First-principles data

r2SCAN gives rhombohedral Zr8O2N3 (R-3m) (temperature: 300) a four-phonon contribution to the total scattering rate of heat-carrying phonons at 300 K (BTE, r2SCAN) of 5.0 % and a phonon MFP at 50% of cumulative κ_L at 300 K from the Boltzmann transport equation with r2SCAN of 67.6 nm.

r2SCAN gives rhombohedral La2SnSe (lanthanum tin selenide) (R-3m) (temperature: 300) a four-phonon contribution to the total scattering rate of heat-carrying phonons at 300 K (BTE, r2SCAN) of 13.4 % and a phonon MFP at 50% of cumulative κ_L at 300 K from the Boltzmann transport equation with r2SCAN of 32.6 nm.

r2SCAN gives hexagonal HfMoC2 (hafnium molybdenum carbide) (P6_3/mmc) (temperature: 300, grain: 20) a four-phonon contribution to the total scattering rate of heat-carrying phonons at 300 K (BTE, r2SCAN) of 4.4 % and a phonon MFP at 50% of cumulative κ_L at 300 K from the Boltzmann transport equation with r2SCAN of 151.8 nm.

r2SCAN predicts that tetragonal ordered Ta0.5Nb0.5O2 (I4_1/a) (temperature: 300) has a four-phonon contribution to the total scattering rate of heat-carrying phonons at 300 K (BTE, r2SCAN) of 7.4 % and a phonon MFP at 50% of cumulative κ_L at 300 K from the Boltzmann transport equation with r2SCAN of 16.3 nm.

r2SCAN predicts that kesterite CZTSe (temperature: 300) has a four-phonon contribution to the total scattering rate of heat-carrying phonons at 300 K (BTE, r2SCAN) of 16.4 % and a phonon MFP at 50% of cumulative κ_L at 300 K from the Boltzmann transport equation with r2SCAN of 224.2 nm.

r2SCAN predicts that cadmium ferrite (CdFe2O4) (temperature: 300) has a four-phonon contribution to the total scattering rate of heat-carrying phonons at 300 K (BTE, r2SCAN) of 6.2 % and a phonon MFP at 50% of cumulative κ_L at 300 K from the Boltzmann transport equation with r2SCAN of 55.4 nm.

r2SCAN gives Mg3MnTe4 (P-43m) (temperature: 300, grain: 50) a four-phonon contribution to the total scattering rate of heat-carrying phonons at 300 K (BTE, r2SCAN) of 21.3 %, a phonon MFP at 50% of cumulative κ_L at 300 K from the Boltzmann transport equation with r2SCAN of 223.0 nm and a fraction of bulk lattice thermal conductivity retained at a grain size of 50 nm at 300 K (r2SCAN) of 29.3 %.

r2SCAN+rVV10 gives CaGd2Te4 (C2/m) (temperature: 300) a four-phonon contribution to the total scattering rate of heat-carrying phonons at 300 K (BTE, r2SCAN) of 7.2 % and a phonon MFP at 50% of cumulative κ_L at 300 K from the Boltzmann transport equation with r2SCAN of 34.8 nm.